Computed values

At the RPBE//r²SCAN+rVV10 level, rutile SnO2(110) with 14.0 H/nm² adsorbed on the clean surface (1.29 nm² surface cell) (remark: a rebuilt layer, which a real surface needn't reach; electrons probably enter the slab's conduction band, so it's sensitive to the cell and method; sensitive to the slab's thickness) shows a vacuum potential energy step change from the unmodified surface, relative to the deep-slab potential of -1.96 eV.
According to PBEsol ΔSCF on r²SCAN+rVV10 geometries, a C atom (in C5H7O2; bonded to O and 2 C; one of 2 alike) of reacted acetylacetone (enol) (split into C5H7O2 (on Zn) and H (on O)) on hydroxylated wurtzite ZnO(0001) with a bridging OH density of 5.6 × 10¹⁴ cm⁻² (θ = 0.92 nm⁻²) (remark: not checked against measurements; the slab has an unscreened polarization field; other products may be lower; less sure, as electrons probably drifted into a level that the hole pulls down) has a ΔBE of C 1s with respect to C bonded to O and 2 C in isolated acetylacetone (C-O 1.25 Å, C-C 1.43 to 1.50 Å) of -2.52 eV.
At the optB88-vdW//rev-vdW-DF2 level, SiH2I2* dissociation into SiHI2* and H* on the Si-terminated (112) surface of tetragonal MoSi2 with 6.5 preadsorbed Br atoms per nm² (surface cell area 1.24 nm²) (remark: the same calculation in rev-vdW-DF2 missed its lab check on clean surfaces' barriers; the surface itself rearranges; the layer has a lower arrangement that the search missed; the layer rearranges into a higher form than its reference, and a lower one may exist) shows an activation energy from the adsorbed reactant of 1.61 eV.
At the rev-vdW-DF2 level, breakdown of Co(CH2CHCH2)(CO)3 already adsorbed on cobalt (0001) into Co(CO)3* and CH2CHCH2* (remark: this method missed its lab check; it probably has a faster way to split) shows an E_TS relative to the gas-phase reactant of -2.37 eV.